DFT results

* Sr2VO4F (C2/m, No. 12): r2SCAN meta-GGA ΔE_f -3.28 eV/atom
* Mn2VS3 (Pbcm, No. 57): r2SCAN+rVV10 ΔE_f -1.18 eV/atom